First-principles data

Within r2SCAN+rVV10, CsPr2Ag3Te5 (space group Cmcm) is found to have a single-axis rms displacement u_rms (Cs, 298 K) of 0.140 Å, a single-axis rms displacement u_rms (Ag, 298 K) of 0.149 Å, a single-axis rms displacement u_rms (Pr, 298 K) of 0.109 Å and a single-axis rms displacement u_rms (Te, 298 K) of 0.110 Å.

Cu3Au-type ZrIr3 was studied in PBEsol + spin-orbit coupling, where its ωp equals 5.7 eV, its rms electron speed at EF equals 0.50 ×10⁶ m/s, its DOS at EF summed over both spin channels equals 0.76 per eV per atom, its electron-phonon coupling strength equals 0.37, its transport electron-phonon coupling constant equals 0.36 and its median phonon energy weighted by α_tr²F(ω)/ω equals 17 meV.

hexagonal GeSb2Te4 (space group R-3m) was studied in r2SCAN + spin-orbit coupling (remark: The undoped crystal's own electrons and holes change the coefficient by 10 μV/K or more up to 10¹⁸ per cm³ at 300 K, up to 10¹⁹ at 600 K and up to 10²⁰ at 900 K, and the second set's often at heavier doping and lower temperature too. Those values hang on the gap, and on giving electrons and holes the same relaxation time. r2SCAN usually makes a gap too narrow. HSE06 gives these bands a gap of 0.21 eV), where its intrinsic σ/τ along the a axis at 300 K equals 0.34 ×10¹⁸ per Ω m s, its intrinsic σ/τ along the a axis at 600 K equals 1.8 ×10¹⁸ per Ω m s, its intrinsic σ/τ along the a axis at 900 K equals 5.2 ×10¹⁸ per Ω m s, its σc/τ (undoped, 300 K) equals 0.027 ×10¹⁸ per Ω m s, its σc/τ (undoped, 600 K) equals 0.35 ×10¹⁸ per Ω m s and its σc/τ (undoped, 900 K) equals 1.6 ×10¹⁸ per Ω m s.

Within DFT-r2SCAN, FrCaBO3 (space group P213) is found to have a single-axis rms displacement u_rms (Fr, 298 K) of 0.137 Å, a single-axis rms displacement u_rms (Ca, 298 K) of 0.100 Å, a single-axis rms displacement u_rms (B, 298 K) of 0.105 Å and a single-axis rms displacement u_rms (O, 298 K) of 0.126 Å.